DFT results

r²SCAN run on SiC in P6_3mc, Si-site C at the Si-core 90° partial (Shockley type, basal plane), 4H polytype, Burgers vector 1/3⟨1-100⟩, line along ⟨11-20⟩, glide plane (0001), core structure: glide set, with the single-period reconstruction, one defect per 12.3 Å of line finished: distance between C and its closest neighboring atom at the core, charge 0 = 1.61 Å, net atomic charge of C at the dislocation core from Löwdin population analysis, charge state 0 = -0.14 e, distance r from the core center, most stable site, charge state 0 = 1.3 Å, ΔV/V (Voronoi) of its most favorable site in the clean core (q = 0) = 10.5 %